## Ca4Zn2Ni3Ru (space group Cm)
DFT-LDA results
remark: doubtful: it includes the strain energy of another functional's geometry
mixing energy relative to Ca2ZnNi2 and Ca2ZnRu2 in the Immm structure: 15.68 meV/atom